Calculated properties

r²SCAN run on Th(AsO₄)Cl in #12 finished: single-crystal elastic constant C44 = 13.1 GPa, single-crystal elastic constant C55 = 35.4 GPa, single-crystal elastic constant C66 = 9.5 GPa, single-crystal elastic constant C15 = 15.6 GPa, single-crystal elastic constant C25 = -0.9 GPa, single-crystal elastic constant C35 = 3.9 GPa
r²SCAN run on YPd₅Ga in #123 finished: single-crystal elastic constant C11 = 189 GPa, single-crystal elastic constant C12 = 117 GPa, single-crystal elastic constant C13 = 114 GPa, single-crystal elastic constant C33 = 191 GPa, single-crystal elastic constant C44 = 53.9 GPa, single-crystal elastic constant C66 = 67.0 GPa